DFT results

* 4H-silicon carbide in #186, As(Si)-Sc(Si), 4H polytype, charge +1, spin 1/2, on the hexagonal site of Si and the quasi-cubic site of Si, about Cs symmetry, nucleus: Sc with 5 C at 2.09 to 2.89 Å, part of the defect, 2.16 Å from the atom with the most spin: HSE06 (remark: not checked against measurements) ⁴⁵Sc quadrupolar coupling constant C_Q 16.5 MHz, asymmetry parameter η 0.83
* rutile germanium dioxide, point defect Sc(Ge), charge 0, spin 1/2, about Cs symmetry, nucleus: Sc with 6 O at 1.96 to 2.16 Å, part of the defect, 2.16 Å from the atom with the most spin: PBEsol on HSE06 geometries (remark: not checked against measurements) ⁴⁵Sc quadrupolar coupling constant C_Q -20.0 MHz